Within a mean-field microkinetic model on optB88-vdW//rev-vdW-DF2 (worse than guessing on published processes), plasma-free ALD of Rh metal on Rh(111) with the Rh(I) precursor CpRh(CO)2 and HCHO (doses: 10 Pa for 2 s then 100 Pa for 10 s, with 5 s purges) (remark: this model missed its lab check; the model has no sink for the precursor's carbon, so any that stays limits growth; no growth of Rh, with solid C favoured; that may be false, as this functional puts deposition too far uphill; a gap in growth may be false, as a full layer can jam in the model) is found to have a net Rh gain per ALD cycle at a substrate temperature of 200 °C of 0.00 atoms/nm² and a net Rh gain per ALD cycle at a substrate temperature of 300 °C of 0.00 atoms/nm².